Computed values

La_Hf in o-hafnium(IV) oxide [Pca2_1] (charge +1, spin 1, about C1 symmetry, nucleus: Hf with 7 O at 2.02 to 2.30 Å, 5.13 Å from the atom with the most spin, mean of 2 alike) was studied in DD-PBE0 on HSE06 geometries (remark: a lower, rearranged state exists; the defect's images may have set the spin's place; the electron may be partly the host's own), where its net spin on the atom (in its Voronoi cell) equals -0.011 electrons.
Within DD-PBE0 on HSE06 geometries, a complex of substitutional phosphorus on the carbon site and substitutional vanadium on the silicon site in 4H-carborundum (4H polytype, charge 0, spin 1, on the quasi-cubic site of C and the quasi-cubic site of Si, about C3v symmetry, nucleus: Si with 3 C at 1.86 to 1.88 Å and 1 P at 2.15 Å, 3.72 Å from the atom with the most spin, mean of 3 alike) is found to have a net spin on the atom (in its Voronoi cell) of 0.013 electrons.
A nearest-neighbor Zn_Si–Li_i pair in elemental silicon (Si) (charge 0, spin 1/2, about C1 symmetry, nucleus: Si with 3 Si at 2.33 to 2.37 Å, 1 Zn at 2.50 Å and 1 Li at 2.68 Å, with the most spin) was studied in r2SCAN on HSE06 geometries (remark: probably depends on the cell's size), where its net spin on the atom (in its Voronoi cell) equals 0.146 electrons.